{"compound": "tetragonal HgBe₂Te₃ (mercury beryllium telluride)", "space_group": "I-4m2", "method": "HSE06 with spin-orbit coupling", "theoretical band gap [eV]": 1.6}
{"compound": "tetragonal Ca₃BN₃", "space_group": "P4/mmm", "method": "r2SCAN", "bulk modulus [GPa]": 88}
{"compound": "Ga23Si2As12P11", "space_group": "P3m1", "method": "HSE06", "theoretical band gap with spin-orbit coupling [eV]": 0.74, "density [g/cm³]": 4.63, "energy above competing phases [meV/atom]": 37}
{"compound": "trigonal Mg₃RuI₈ (magnesium ruthenium iodide)", "space_group": "P-3m1", "method": "HSE06+D3", "formation energy [eV/atom]": -1.0}
{"compound": "(11-23) rhombohedral molybdic oxide surface", "space_group": "R3c", "method": "r2SCAN+U", "surface energy [J/m2]": 0.6}
{"compound": "BiCuS2", "space_group": "Pnma", "method": "HSE06", "theoretical band gap [eV]": 1.3, "expt.": "band gap 1.65 eV (approximate value)"}
{"compound": "Rb8Hg4InVSi2Te16", "space_group": "P-42m", "method": "r2SCAN+rVV10", "bulk modulus [GPa]": 21}
{"compound": "(31-1) monoclinic thallous thiocarbonate surface", "space_group": "C2/c", "method": "r2SCAN+rVV10", "remark": "perhaps lowered by a distortion", "surface energy [J/m2]": 0.3}